DFT results

Crystal, Space group, Case, Method, Remark, Result
Ni3La4O8, "I4/mmm, no. 139", "Zn on the Ni site (site 1 of 2), 1 out of 6", vdW-DF-C09, doubtful: it includes the strain energy of another functional's geometry, substitutional energy -0.5 eV
PtPd4Cu3, Pmma, "neutral Pd-on-Pt antisite, 32-atom cell", hybrid DFT (HSE06), -, density of states within about 0.4 eV of the Fermi energy 0.455 states/eV per atom